Calculated properties

## beta-SiC, V$_{\mathrm{Si}}$–H$_{\mathrm{i}}$ center, 3C, Q = -1 e, C3v geometry
RPBE at r²SCAN's lattice results
H-C bond distance at the defect site: 1.101 Å